First-principles data

formula  space group  system  theory  remark  A_iso(¹⁷⁷Hf) [MHz]  ¹⁷⁷Hf anisotropic hyperfine parameter b (A∥ = a + 2b) [MHz]
monoclinic HfO2  P21/c  Se on O's site, charge +1, spin 1/2, on the O site with 3 Hf at a mean 2.08 Å, about C1 symmetry, nucleus: Hf with 6 O at 2.04 to 2.27 Å and 1 Se at 2.52 Å, 2.52 Å from the atom with the most spin  PBEsol on HSE06 geometries  this charge is never the stable one; the isotropic part lacks core polarization  25.1  5.03